{"compound": "MgAl2Te4", "space_group": "I-42m", "method": "r²SCAN+rVV10", "remark": "without LO-TO splitting", "highest optical phonon frequency at Γ [cm-1]": 361}